DFT results

Calculations on MoCo3Ge4 (R3) with r2SCAN yield a magnetic moment of 0.37 μB per atom. With r2SCAN, we obtain for the Hf3TaFe4(110) surface (P4/mmm) (10.9 Å thick layer) a magnetic moment of 0.37 μB per atom. With r2SCAN+rVV10, we obtain for the Sr2CoOsO6(100) surface (I4/m) (11.0 Å thick layer) (remark: doubtful: the run may have ended in a false, metastable or unconverged electronic or spin state) a magnetic moment of 0.60 μB per atom. Calculations on the CoPtNi2(100) surface (I4/mmm) (7.2 Å thick layer) with r2SCAN yield a magnetic moment of 0.98 μB per atom.